First-principles data

| Compound | Space group | Case | Theory | Remark | Surface energy [J m-2] |
|---|---|---|---|---|---|
| Ba4Pd | #10 | (102) surface plane | r²SCAN | - | 0.29 |
| L12 ScPt3 | #221 | (110) surface plane | r2SCAN+rVV10 | - | 2.55 |
| Ti2Ni3Be | #194 | (10-13) surface plane | r²SCAN | - | 2.33 |
| GaBP2 | #122 | (110) surface plane | r²SCAN | - | 1.18 |
| BaS3 | #113 | (102) surface plane | r²SCAN | - | 0.40 |
| Ti5Al2Sn | #69 | (311) surface plane | r²SCAN | - | 1.83 |
| Fe13Co3 | #123 | (100) surface plane | r²SCAN | - | 2.65 |
| SrPb7Zr4Ti4O24 | Fmm2 | (111) surface | r²SCAN | - | 1.01 |
| ErMnSi | Pnma | (001) surface | r²SCAN | - | 1.66 |
| La3CuO | #63 | (010) surface plane | r²SCAN | - | 0.64 |
| CaHf2N3 | Pnma | (101) surface | r²SCAN | - | 1.25 |
| Hf3MnFe8 | R3m | (01-12) surface | r²SCAN | - | 2.51 |
| GaSb15Br48 | #8 | (100) surface plane | r2SCAN+rVV10 | - | 0.15 |
| Fe2Co3Ge | #164 | (10-13) surface plane | RPBE | - | 1.72 |
| Ba3FeTa2O9 | #164 | (0001) surface plane | r²SCAN | may be polar | 1.38 |
| Hf2Ni2Pd | P4/mbm | (310) surface, no spin | r²SCAN | - | 2.11 |
| Mg6Ag3Cd | #11 | (113) surface plane | r²SCAN | - | 0.80 |
| Co14Pt | P42/mnm | (101) surface | r²SCAN | - | 2.17 |
| Ag3SbS4 | Pmn21 | (230) surface | r²SCAN | - | 0.24 |
| Cs4Au | Cmmm | (201) surface | r2SCAN+rVV10 | - | 0.12 |
| Nb6PtCu | Pm-3 | (100) surface | r²SCAN | - | 2.45 |
| Ag2BeGeSe4 | #82 | (101) surface plane | r²SCAN | - | 0.36 |
| LaIr2O6 | #162 | (10-12) surface plane | r²SCAN | perhaps lowered by a distortion | 1.21 |
| chalcopyrite CdSnAs2 | I-42d | (110) surface | r²SCAN | - | 0.56 |